DFT results

compound  symmetry  case  theory  remark  substitution energy [eV]
rhombohedral graphite (C)  -  Se on a lattice site (SeC), substituted fraction x = 1/50  optB88-vdW  doubtful: it includes the strain energy of another functional's geometry  5.62
LaCo  P6$_{3}$/mmc, No. 194  Ir atom occupying a Co lattice site (IrCo), substituted fraction x = 1/16  r2SCAN meta-GGA  doubtful: it includes the strain energy of another functional's geometry  -1.61
Ni$_{2}$In$_{3}$  P$\bar{3}$m1, No. 164  Cr atom occupying a Ni lattice site (CrNi), substituted fraction x = 1/12  r2SCAN meta-GGA  -  1.11
MnAlF5  Cmcm  Si substituting for Al, 1 in 6  optPBE-vdW  doubtful: it includes the strain energy of another functional's geometry  4.54